Calculated properties

monoclinic Hg3ZnSe2STe (Cm, monoclinic) by LDA (remark: doubtful: it includes the strain energy of another functional's geometry) -> energy of mixing from Hg3ZnS3Te and Hg3ZnSe3Te in the R3m structure 2.228 meV/atom